Simulation summary

Ba3Bi2O6 (P-1), p-type carriers; HSE06 with spin–orbit coupling (remark: The holes are so heavy that they may hop rather than move in bands, which the calculation assumes); Seebeck coefficient at 300 K (doping 1e+21 per cm³): 63 μV/K
Cu2O3 (Fdd2), holes; HSE06 with spin–orbit coupling (remark: The holes are so heavy that they may hop rather than move in bands, which the calculation assumes); Seebeck coefficient at 300 K (doping 1e+18 per cm³): 782 μV/K; Seebeck coefficient at 300 K (doping 1e+19 per cm³): 584 μV/K; Seebeck coefficient at 300 K (doping 1e+20 per cm³): 387 μV/K; Seebeck coefficient at 300 K (doping 1e+21 per cm³): 204 μV/K
zinc sulphide (P6_3mc), p-type carriers; r²SCAN with spin–orbit coupling; Seebeck coefficient at 300 K (doping 1e+18 per cm³): 561 μV/K; Seebeck coefficient at 300 K (doping 1e+19 per cm³): 366 μV/K; Seebeck coefficient at 300 K (doping 1e+20 per cm³): 192 μV/K; Seebeck coefficient at 300 K (doping 1e+21 per cm³): 66 μV/K
Ge3As2Te6 (R3m), electrons; r²SCAN with spin–orbit coupling (remark: The undoped crystal's own electrons and holes change the coefficient by 10 μV/K or more up to 10²⁰ per cm³ at 300 K, up to 10²⁰ at 600 K and up to 10²¹ at 900 K, and the second set's often at heavier doping and lower temperature too. Those values, of which some even have their sign reversed, hang on the overlap, and on giving electrons and holes the same relaxation time. r2SCAN can close a real gap. HSE06 gives these bands no gap); Seebeck coefficient at 300 K (doping 1e+21 per cm³): -21 μV/K
YInSe2 (R-3m), free carriers (electrons); HSE06 with spin–orbit coupling; Seebeck coefficient at 300 K (doping 1e+18 per cm³): -633 μV/K; Seebeck coefficient at 300 K (doping 1e+19 per cm³): -436 μV/K; Seebeck coefficient at 300 K (doping 1e+20 per cm³): -246 μV/K; Seebeck coefficient at 300 K (doping 1e+21 per cm³): -94 μV/K
Li3Zn2Sn4 (P6_3/mmc), free carriers (electrons); HSE06 with spin–orbit coupling; Seebeck coefficient at 300 K (doping 1e+18 per cm³): 6 μV/K; Seebeck coefficient at 300 K (doping 1e+19 per cm³): 6 μV/K; Seebeck coefficient at 300 K (doping 1e+20 per cm³): 6 μV/K
c-titanium disulfide, p-type carriers; HSE06 with spin–orbit coupling; Seebeck coefficient at 300 K (doping 1e+18 per cm³): 386 μV/K; Seebeck coefficient at 300 K (doping 1e+19 per cm³): 229 μV/K; Seebeck coefficient at 300 K (doping 1e+20 per cm³): 100 μV/K; Seebeck coefficient at 300 K (doping 1e+21 per cm³): 44 μV/K
Sr3Ge2N2 (P21/m), electrons; HSE06 with spin–orbit coupling; Seebeck coefficient at 300 K (doping 1e+20 per cm³): -3 μV/K